Simulation summary

With r²SCAN, we obtain for the vacancy-chlorine pair (Vac_Se–Cl_Se) in 2H-WSe2 (P63/mmc) (2H stacking, experimental cell dimensions, defect charge +1, trigonal C3v configuration) a mean Cl–W distance (defect Cl to 3 W neighbours) of 2.428 angstrom and a net μ_spin of 0 μ_B.